Nb$_{4}$AlC$_{2}$As in P$\bar{6}$m2, hexagonal, (11$\bar{2}$0) surface, thickness t = 8.0 Å
functional: HSE12s
work function Φ: 3.78 eV

Al$_{2}$NP in P$\bar{4}$m2, tetragonal, neutral native phosphorus interstitial (P$_{\mathrm{i}}$), 32 atoms/cell
functional: rMS-RPBEl
remark: doubtful: the average over energy may be far from the value at the Fermi level itself, and can even change the other way
DOS within ~0.4 eV of E$_{F}$: 0.107 states/eV per atom